SrSnF6 (Fm-3m) was studied in r2SCAN0, where its volume equals 20.6 Å³/atom. Within r2SCAN+U, Co2As2O5 (P-1) is found to have a volume of 13.5 Å³/atom. Within r2SCAN+rVV10, rhombohedral UTaC<sub>2</sub> (R-3m, #166) is found to have a volume of 12.8 Å³/atom. Within r2SCAN, hexagonal Th<sub>5</sub>NiBi<sub>3</sub> (P6<sub>3</sub>/mcm, #193) is found to have a volume of 29.1 Å³/atom.